{"compound": "CdS3SeZn3", "space_group": "No. 160", "system": "ε_[0001] = -1.5%, uniaxial", "method": "GGA-PBEsol", "volume [Å³ per atom]": 21}